{"compound": "L12 FeNi3", "method": "r2SCAN meta-GGA", "CIELAB lightness L*": 86, "redness (a*)": 2, "b* (CIELAB color)": 2, "C* (CIELAB color)": 2}
{"compound": "ScMgZr", "space_group": "P4/nmm", "method": "r2SCAN meta-GGA", "CIELAB lightness L*": 81, "redness (a*)": -2, "b* (CIELAB color)": 3, "C* (CIELAB color)": 3}
{"compound": "scandium molybdenum sulfide ScMo6S8", "space_group": "R-3", "method": "r2SCAN meta-GGA", "CIELAB lightness L*": 72, "redness (a*)": 2, "b* (CIELAB color)": 2, "C* (CIELAB color)": 3}
{"compound": "SrIn5Ga2", "space_group": "Immm", "method": "r2SCAN meta-GGA", "CIELAB lightness L*": 90, "redness (a*)": 0.00, "b* (CIELAB color)": -1, "C* (CIELAB color)": 1}
{"compound": "hafnium carbide Hf2C", "space_group": "P-3m1", "method": "r2SCAN meta-GGA", "CIELAB lightness L*": 67, "redness (a*)": 10, "b* (CIELAB color)": 5, "C* (CIELAB color)": 11}
{"compound": "Zr-Nb-Al compound Zr6NbAl5", "space_group": "P2/m", "method": "r2SCAN meta-GGA", "CIELAB lightness L*": 80, "redness (a*)": 1, "b* (CIELAB color)": 3, "C* (CIELAB color)": 3}
{"compound": "titanium tantalum niobium boride TiTa2NbB4", "space_group": "Pmm2", "method": "r2SCAN meta-GGA", "CIELAB lightness L*": 75, "redness (a*)": 2, "b* (CIELAB color)": 5, "C* (CIELAB color)": 5}
{"compound": "rhodium tantalum germanide Rh2TaGe", "space_group": "Cmcm", "method": "r2SCAN meta-GGA", "CIELAB lightness L*": 77, "redness (a*)": 0.00, "b* (CIELAB color)": -2, "C* (CIELAB color)": 2}
{"compound": "Ti-Fe-Ru compound Ti6FeRu5", "space_group": "Immm", "method": "r2SCAN meta-GGA", "CIELAB lightness L*": 82, "redness (a*)": -1, "b* (CIELAB color)": -2, "C* (CIELAB color)": 2}
{"compound": "Hf-V-Cr compound HfVCr4", "space_group": "F-43m", "method": "r2SCAN meta-GGA", "CIELAB lightness L*": 86, "redness (a*)": 0.00, "b* (CIELAB color)": 2, "C* (CIELAB color)": 2}
{"compound": "Pd-Au-Ga compound Pd8AuGa2", "space_group": "Immm", "method": "r2SCAN meta-GGA", "CIELAB lightness L*": 83, "redness (a*)": 1, "b* (CIELAB color)": 4, "C* (CIELAB color)": 4}
{"compound": "tungsten aluminum boride WAlB", "space_group": "Cmcm", "method": "r2SCAN meta-GGA", "CIELAB lightness L*": 69, "redness (a*)": 0.00, "b* (CIELAB color)": -6, "C* (CIELAB color)": 6}
{"compound": "Sr-Co-Zn-Ga compound SrCoZn2Ga", "space_group": "P4/mmm", "method": "r2SCAN meta-GGA", "CIELAB lightness L*": 77, "redness (a*)": 1, "b* (CIELAB color)": 2, "C* (CIELAB color)": 2}
{"compound": "EuGdH4", "space_group": "P4/mmm", "method": "r2SCAN meta-GGA", "CIELAB lightness L*": 46, "redness (a*)": 0.00, "b* (CIELAB color)": 2, "C* (CIELAB color)": 2}
{"compound": "Sc4CCl6", "space_group": "Pbam", "method": "r2SCAN meta-GGA", "CIELAB lightness L*": 56, "redness (a*)": 1, "b* (CIELAB color)": 19, "C* (CIELAB color)": 20}
{"compound": "barium gold antimonide Ba3Au4Sb2", "space_group": "C2/m", "method": "r2SCAN+rVV10", "CIELAB lightness L*": 75, "redness (a*)": -6, "b* (CIELAB color)": 6, "C* (CIELAB color)": 9}